Simulation summary

We ran HISS on a neutral I vacancy (site 2 of 2) in I [P2/c] (32-atom cell, from the pure elements) (remark: doubtful: it includes the strain energy of another functional's geometry) and found that its formation energy is 1.51 eV.
When filled beta-Mn-type Mo3Pt2N is calculated with DFT (PBEsol), the formation energy is -0.46 eV/atom.
We ran r2SCAN+D3(BJ) on a neutral Se-on-S antisite (site 3 of 6) in Pt2S3Se [P3m1] (36-atom cell) and found that its mean outward shift of the defect site's first shell of neighbours is 0.044 Å and its largest shift of a host atom is 0.061 Å.
When BaGe3 [I4/mmm] is calculated with MS-PBEl (remark: doubtful: it includes the strain energy of another functional's geometry), the formation energy is -0.34 eV/atom.
When the (110) NbCoNiAl surface [F-43m] (8.3 Å thick film) is calculated with hybrid DFT (HSE06), the density of states within about 0.2 eV of the Fermi level is 0.221 states/eV per atom, the spin polarisation near the Fermi level is 81.23 % and the largest spin moment on one atom is 1.753 μB.
When a neutral Au vacancy (next to 10 Au and 2 Ti) in TiAu8 [I4/mmm] (27-atom cell) is calculated with DFT (r2SCAN), the density of states within about 0.4 eV of the Fermi level is 0.660 states/eV per atom.
We ran DFT (PBEsol) on a Hg atom occupying a Zn lattice site (Hg_Zn) (site 2 of 2) in BaPdZn2 [R3m] (sublattice concentration 1/16) and found that its density of states within about 0.4 eV of the Fermi level is 0.528 states/eV per atom.
When In substituting for Mg (13-fold site) in Mg3RhAg2 [P4/mmm] (1 in 12) is calculated with r2SCAN+rVV10, the substitution energy is -0.19 eV.